DFT results

Hf4BN2 (Cmcm, #63), substitutional oxygen on the nitrogen site (O_N), 1 in 12 by BEEF-vdW (remark: doubtful: it includes the strain energy of another functional's geometry) => ΔE_sub -1.44 eV
Zr6RhSn (Pm-3, #200), substitutional platinum on the rhodium site (Pt_Rh), 1 in 4 by PBEsol => ΔE_sub -1.10 eV
ScZrRuIn (P4mm, #99), substitutional hafnium on the scandium site (Hf_Sc), 1 in 8 by BEEF-vdW (remark: doubtful: it includes the strain energy of another functional's geometry) => ΔE_sub 0.49 eV
D022 tantalum trialuminide (I4/mmm, #139), substitutional silver on the tantalum site (Ag_Ta), 1 in 9 by PBEsol => ΔE_sub 1.89 eV
CaIrO3 (P6322), Rh substituting for Ir, 1 in 6 by HSE06 => ΔE_sub -0.57 eV
GdInO3 (P63cm), Ga substituting for In, 1 in 6 by PBEsol => ΔE_sub -0.73 eV
ZrFe3B2 (P6/mmm, #191), substitutional nitrogen on the boron site (N_B), 1 in 12 by HSE06 (remark: doubtful: it includes the strain energy of another functional's geometry) => ΔE_sub 1.53 eV
barium stannate (Imma, #74), substitutional aluminum on the tin site (Al_Sn), 1 in 6 by r2SCAN (remark: doubtful) => ΔE_sub -1.02 eV